Simulation summary

| formula | functional | remark | complex binding energy for neutral defects (energy released on pairing) [eV] |
|---|---|---|---|
| Re on Mo's site beside O on S's site in free-standing monolayer 2H-MoS2 | r2SCAN+rVV10 | not checked against measurements | -0.12 |
| substitutional Re on the W site next to Se vacancy in freestanding 2H-WSe2 monolayer | HSE | not checked against measurements | 0.77 |